aminated m-HfO2(001) surface with bridging NH2 and bridging OH coverages of 3.8 and 3.8 nm⁻², respectively, surface Hf atom (bonded to 5 O and N, and to Cl of the adsorbate; 1.3 Å below the adsorbate-free surface's top heavy atom; one of 2 alike) beside intact adsorbed HfCl4, coverage 0.95 per nm² by r2SCAN+rVV10 (remark: the surface is metastable, as it has a lower form) => length of the shortest hafnium–oxygen bond 1.97 Å, largest bonded Hf–O distance 2.24 Å, d(Hf–N) 2.20 Å, bond length between surface Hf and adsorbate Cl 3.12 Å